Simulation summary

Within HSE, Cd2InSbTe2 (Pmn21) is found to have a calculated E_g of 1.0 eV.
Within r2SCAN+rVV10, tetragonal V2Se (P4/nmm) is found to have a calculated E_g of 0.0 eV.
rhombohedral Ba12Ni11O33 (R32) was studied in r2SCAN+U, where its calculated E_g equals 1.3 eV.
Within HSE, monoclinic ScGeSbTe4 (P21/m) is found to have a calculated E_g of 0.8 eV.
monoclinic SbAsO4 (P21/m) was studied in HSE, where its calculated E_g equals 4.7 eV.
Within r²SCAN, Cs2AuPO4 (C2/m) is found to have a calculated E_g of 2.2 eV.
Within r²SCAN, monoclinic Mg6SeS5 (C2/m) is found to have a calculated E_g of 3.2 eV.
BaAu2O4 (I41/a) (start: r²SCAN) was studied in GW (G0W0@r2SCAN), where its calculated E_g equals 3.1 eV.